DFT results

Compound  Symmetry  Method  Average volume per atom [Å³/atom]
BaMg2P2  I4/mmm  DFT-r2SCAN  24.0